Calculated properties

Compound, Symmetry, System, measured, Functional, Remark, Result
(100)-oriented GaSb surface, I-4m2, slab thickness = 16.6 Å, "GaSb (F-43m): work function 4 eV (single crystal, (100) face, p-type)", DFT (PBEsol), -, work function Φ 4.2 eV
ordered W0.5Mo0.5Te2, Cm, -, -, PBE+D3(BJ), -, lowest optical phonon frequency at Γ (imaginary shown as negative) 72.43 cm-1
(001)-oriented MnP-type PtSi surface, -, slab thickness = 9.0 Å, -, DFT (PBE), -, average nearest-neighbor distance 2.422 Å; slab thickness d between the centres of the outermost atoms 8.046 Å; separation of the closest pair of atoms 2.392 Å
(100)-oriented InAg3 surface, C2/m, slab thickness = 5.0 Å, -, DFT (PBE), -, work function Φ 4.4 eV
ordered Sn0.5Si0.5C, P-4m2, -, -, DFT (PBEsol), -, computed bandgap energy 1.0 eV
NaAsF6, Fm-3m, "(001) surface, 8.1 Å film", -, PBEsol+D3, -, ionization potential (IP) 9.7 eV
SnSi4C3Ge2, Cm, -, -, DFT (PBEsol), -, mean density of states in a window of roughly ±0.4 eV centred on E_F 0.170 states/eV per atom
Ti3GeO8, P3m1, -, -, HSEsol, -, computed bandgap energy 5.1 eV
1T-TiSe2, -, "arsenic replacing selenium, 12.5% As doping", -, vdW-DF-C09, -, mean density of states in a window of roughly ±0.4 eV centred on E_F 0.319 states/eV per atom
Sn4C3Ge, R3m, "neutral carbon self-interstitial, 32-atom supercell, referenced to the pure elements", -, DFT (PBE), -, formation enthalpy 1.2 eV
BN, Cmc21, "neutral boron monovacancy, +1% biaxial (11-20) strain, 32-atom supercell, N-rich conditions", -, DFT-LDA, doubtful: it includes the strain energy of another functional's geometry, formation enthalpy 5.4 eV
SnTiS4, C2/m, "2D sheet, 3 ML", -, PBE+D3(BJ), -, average nearest-neighbor distance 2.465 Å; height difference Δz between the highest and lowest atoms 14.26 Å; avg. interlayer spacing 5.661 Å
PdPtSe4, P21/c, -, -, DFT (PBEsol), -, V/N 22 Å3/atom
BiSbS3, -, "tin replacing bismuth in a sheet, 1-in-4 replacement", -, LAK, -, electron affinity 5.5 eV
ZrNI, R-3m, "2D sheet, 2 ML", -, r2SCAN+rVV10, -, electron effective mass m* 0.57 m_e
TiHfPbSrO6, Pmmm, -, -, MACE-MPA-0 (machine-learned potential), doubtful: the cell and its end members may not have kept one structure, ΔE_mix vs. P4/mmm Sr2HfTiO6 and P4/mmm Pb2HfTiO6 -2.489 meV per atom